Nb2O5Ru [#8]
functional: r2SCAN meta-GGA
cell volume per atom: 14.0 Å³ per atom

AsCdHgK4P [#160]
functional: HSE06 hybrid DFT
calculated VBM–CBM gap: 1.71 eV

ordered GaTe0.5Se0.5 [#160]
functional: r2SCAN+rVV10
shear modulus of elasticity: 18 GPa
E: 44 GPa

MoO12V5 [#109]
functional: r2SCAN+U
net magnetization: 0.39 μB per atom